gas-phase ion-pair production with cation rearrangement (e⁻ + HfCl₃(NiPr₂) → HfCl₃⁻ + NiPr₂⁺ + e⁻) | r2SCAN-D4//ωB97X-D3(BJ) (remark: not checked against measurements) | thermochemical threshold at 0 K: 8.25 eV
gas-phase ion-pair formation e⁻ + V(O)Me2 → VMe2⁺ (rearranged) + O⁻ + e⁻ | B2GP-PLYP-D3(BJ)//ωB97X-D3(BJ) (remark: not checked against measurements) | thermochemical threshold at 0 K: 11.88 eV